First-principles data

Crystal & Symmetry & Case & Theory & Remark & Result \\
\hline
HCl adsorbed on Si-terminated CoSi2(111) precovered with 9.0 Cl per nm² & - & 1.12 nm² cell & rev-vdW-DF2 & this method missed its lab check on clean surfaces; the surface itself rearranges; may include a further rebuilding of the surface & adsorption energy (negative if bound) -0.17 eV; change in adsorption energy from the clean surface (positive if weaker) 0.05 eV \\
bare Mo(110) & - & C atom (bonded to 3 H and N; one of 2 alike) of intact adsorbed SiH3(NMe2), coverage 0.89 per nm² & r2SCAN+rVV10 & at best metastable, as a reacted form is lower & shortest bond length C-H 1.09 Å; longest bond length C-H 1.10 Å; bond length C-N 1.47 Å; height above the adsorbate-free surface's top heavy atom 3.1 Å \\
the aqueous cleavage of the Si-Si bond of SiH(NH2)2-SiH3 (a cluster model of silicon-rich nitride) by F⁻ & - & 3 further explicit waters, etchant at 1 mol/L, associative path & PBE0-D3(BJ)/SMD//B3LYP-D4 & this method missed its lab check & Gibbs energy of the product complex relative to the separated reactants (25 °C) -58.7 kJ/mol \\
RhCl(PF3)2 adsorbed on Al-precovered Rh(211) with 5.6 Al atoms per nm² & - & 1.78 nm² cell & rev-vdW-DF2 & an adsorbed state may be short-lived; it may split as it lands & shortest bond from adsorbate Rh to surface Al 2.50 Å; shortest bond from adsorbate Rh to surface Rh 2.79 Å; shortest bond from adsorbate Cl to surface Rh 2.44 Å; Rh-Cl bond length within the adsorbate 2.70 Å; longest Rh-P bond length within the adsorbate 2.22 Å; longest F-P bond length within the adsorbate 1.59 Å \\
SiO2 on the polar faces of GaN & - & Ga atom (bonded to 4 N at 1.83 to 1.94 Å; 1.8 Å from the defect's centre; 1.6 Å into the GaN from the interface at the N face (000-1) of GaN) at an N dangling bond (backed by three Ga) (charge -1; 1.0 Å into the GaN from the interface at the N face (000-1) of GaN) in a stack & hybrid DFT (HSE06) & one small model of the interface & intrinsic-atomic-orbital (IAO) charge of Ga (ground state) 0.84 e \\
cubic cadmium telluride & - & As replacing Te neighboring a Te monovacancy (AsTe–VTe), ground-state configuration in each charge state & hybrid DFT (HSE06) & not checked against measurements & lowest principal value of the elastic dipole (positive if it expands the crystal) (charge +1, Fermi level at the valence band top) 4.1 eV; middle principal value of the elastic dipole (positive if it expands the crystal) (charge +1, Fermi level at the valence band top) 4.2 eV; highest principal value of the elastic dipole (positive if it expands the crystal) (charge +1, Fermi level at the valence band top) 4.5 eV \\
reaction SiH2Cl2* → SiH2Cl* + Cl* on Si-terminated PtSi(011) (axes b < a < c) precovered with 3.8 CH2CHCH2 per nm² & - & 1.58 nm² surface supercell & optB88-vdW//rev-vdW-DF2 & the same calculation in rev-vdW-DF2 missed its lab check on clean surfaces' barriers; the barrier may be too high, as the path starts above the reactants' lowest state; the layer rearranges into a higher form than its reference, and a lower one may exist & activation barrier from the adsorbed reactant 1.10 eV; reverse activation barrier from the separately adsorbed products 1.95 eV; energy of the transition state relative to the gas-phase reactant 0.52 eV; energy of the transition state less that on the clean surface, both relative to the gas 0.46 eV \\
zinc-blende gallium arsenide & - & Ta replacing Ga (TaGa), net magnetization 1 μB (q = +1), 2 μB (q = 0) & HISS & such values missed their lab check & relaxation energy (charge +1, from the geometry of charge 0) 0.11 eV; Huang Rhys factor (charge +1, from the geometry of charge 0) 4.9; effective phonon energy (charge +1, along the +1/0 configuration coordinate) 21 meV; relaxation energy (charge 0, from the geometry of charge +1) 0.11 eV; Huang Rhys factor (charge 0, from the geometry of charge +1) 4.8; effective phonon energy (charge 0, along the +1/0 configuration coordinate) 21 meV \\
amorphous phase of In-Ga-Zn-O with 1:4:1 cation stoichiometry & - & Ga atom (with a share of the trapped electrons; neighbours O at 1.89, 1.95 and 1.95 Å; nearest metal Ga at 2.59 Å; 1.56 Å from the defect) at an O vacancy (charge 0; the missing O was bonded to 2 Ga and 1 Zn; nearest metals Ga at 1.5 Å, Ga at 1.6 Å, Zn at 2.2 Å, Zn at 3.6 Å and Zn at 3.6 Å) & DFT (r2SCAN) & a learned potential made the glass & gain of s electrons in the atom's sphere (relative to the same atom without the defect) 0.09 \\
wurtzite aluminum nitride & P6$_3$mc, hexagonal & Sc replacing Al neighboring an Al monovacancy (ScAl–VAl), total spin moment of 2 μB in the +1 charge state and 3 μB in the 0 charge state, with a metastable structure in the 0 charge state & HSE06 + one-dimensional multiphonon theory & the spin is unsure; may be a broken-symmetry spin state; the pair isn't bound at some charges; such values missed their lab check badly, and real capture can be far faster & direct multiphonon capture cross-section at 300 K (hole capture at charge 0) 5.4e-16 cm²; direct multiphonon capture cross-section at 150 K (hole capture at charge 0) 5.7e-16 cm²; direct multiphonon capture cross-section at 450 K (hole capture at charge 0) 5.9e-16 cm²; direct multiphonon capture coefficient at 300 K (hole capture at charge 0) 5e-09 cm³/s; activation energy of the capture cross-section near 300 K (hole capture at charge 0) 0.00 eV \\
polar orthorhombic (Pca21) ZrO2 with La on 6.25% of the cation sites and W on 3.12% of the cation sites & - & stress-free, one quasi-random Zr29La2WO64 cell, uniform polarization reversal with the polar and spacer layers swapping roles & r2SCAN+rVV10 & - & mean travel of the anions relative to the cations 0.563 Å; effective charge of an anion over its travel -1.97 e \\
WCl$_5$* dissociation to WCl$_4$* + Cl* on the (112) face of Si-terminated tetragonal WSi$_2$ carrying 4.8 CH$_3$ per nm² & - & 1.24 nm² surface supercell & optB88-vdW//rev-vdW-DF2 & the same calculation in rev-vdW-DF2 missed its lab check on clean surfaces' barriers; an adsorbed state may be short-lived; the surface itself rearranges; the layer rearranges into a higher form than its reference, and a lower one may exist; getting through the layer probably has a higher barrier & activation barrier from the adsorbed reactant 0.75 eV \\
amorphous phase of In-Ga-Zn-O with 5:1:6 cation stoichiometry & - & hydroxyl's H at an O vacancy holding two H (charge +2) & HSE06 on r2SCAN geometries & such values missed their lab check, which had only other elements; a learned potential made the glass; some sites include a lasting rearrangement of the glass & size of the quadrupole coupling C_Q of ²H (mean over 7 sites) 0.201 MHz; size of the quadrupole coupling C_Q of ²H (lowest of 7 sites) 0.112 MHz; size of the quadrupole coupling C_Q of ²H (highest of 7 sites) 0.285 MHz; scatter (1σ) of the size of the quadrupole coupling C_Q of ²H (over 7 sites) 0.064 MHz \\
(100) surface of β-ZrF$_4$ & - & ligand transfer F* + Ga(NMe2)3 → NMe2* + GaF(NMe2)2, which hands NMe2 to a top Zr atom (originally bonded to 6 F), surface unit cell of 1.54 nm² & rev-vdW-DF2//r2SCAN+rVV10 & not checked against measurements & energy of the most strongly bound state found (relative to the separated reactants) -1.98 eV; reaction energy (from the most strongly bound state found to the separated products) 1.93 eV \\
cubic Y2O3 & Ia-3 & Zr on Y's site next to interstitial H, charge -1, C1 symmetry, local vibrational mode: the 3rd highest of 3 & DFT (r2SCAN) & - & harmonic wavenumber 954 cm-1; harmonic wavenumber (D in place of the defect's H) 701 cm-1 \\
β-Si3N4(0001) with 6.0 NH2 and 6.0 NH per nm² & - & band of the wag of NH2 bonded to Hf and Si (mixed with the twist of NH2 bonded to Hf and Si; antisymmetric Si-N stretch of N bonded to Hf and two Si; the 2nd highest in wavenumber of 4 such; one mode per cell) at the reacting site after the step N-H* + HfI4 → N-HfI3* + HI, 1.5 nm² cell & DFT-PBEsol & not checked against measurements; the product may have lower forms & infrared intensity (per cell, field normal to the surface) 6.2 km/mol \\